Calculated properties

Formula & Case & Method & Remark & Energy relative to the mean of the two neighbouring charge states (positive if this form is never stable) [eV] \\
\hline
Ga$_2$O$_3$ (amorphous) & O vacancy holding one H (charge 0; as H on metal; the missing O was bonded to 3 Ga; nearest metals Ga at 2.2 Å, Ga at 2.4 Å, Ga at 2.6 Å, Ga at 3.1 Å and Ga at 3.3 Å) & HSE & not checked against measurements; a learned potential made the glass & 1.05 \\